Computed values

trigonal S1 Se1 Ti1 [P3m1, no. 156] was studied in revPBE (remark: doubtful: it includes the strain energy of another functional's geometry), where its E_f equals -1.1 eV per atom. Within SCAN, rhombohedral Sb2 V3 [R-3m, no. 166] (remark: doubtful: it includes the strain energy of another functional's geometry) is found to have an E_f of -0.2 eV per atom. triclinic ordered Hf0.75Zr0.25O2 [P1, no. 1] was studied in r2SCAN+D3(BJ)-ATM, where its E_f equals -3.8 eV per atom. KNi2Se2 [I4/mmm] was studied in LDA (remark: doubtful: it includes the strain energy of another functional's geometry), where its E_f equals -0.6 eV per atom. Within rev-vdW-DF2, TiWRh2 [P4/mmm] (remark: doubtful: it includes the strain energy of another functional's geometry) is found to have an E_f of -0.4 eV per atom. Within SevenNet-0 (machine-learned potential), baddeleyite-type TaNO is found to have an E_f of -2.0 eV per atom. Within r2SCAN, tetragonal Al8 Cu1 Mo2 Ni1 [P4/mmm, no. 123] is found to have an E_f of -0.3 eV per atom. La3AgSiS7 [P63] was studied in SCAN, where its E_f equals -1.9 eV per atom.